crystal; symmetry; method; remark; net magnetic moment [μB per atom]
Ho2ScHfRe6Ir2; P3m1, no. 156; r2SCAN; 4f moments left out; 0.00
Ga2GeS; P-4m2; r2SCAN; -; 0.00
NdB3C3; Pm-3n, no. 223; r2SCAN; 4f moments left out; 0.00
Cs2Pb2O3; P-1, no. 2; HSE06; -; 0.00
Ba2PdH4; P21/c; r2SCAN+rVV10; -; 0.00
Ti2Ir2Au2Al; I4/mmm, no. 139; r2SCAN; the magnetic order is undecided; 0.00
SnGe2Si; P-4m2, no. 115; r2SCAN; -; 0.00
HgAl2SnSe2S4; P-4; r2SCAN+rVV10; -; 0.00
MgBe2Zn2Po5; C2, no. 5; r2SCANh; -; 0.00
Hf2Ni3Si4; Cmce, no. 64; r2SCAN; -; 0.00
AuZn7Al7SnP8S8; R3m, no. 160; r2SCANh; -; 0.00
BaMg2Bi2; P3m1, no. 156; r2SCAN+rVV10; -; 0.00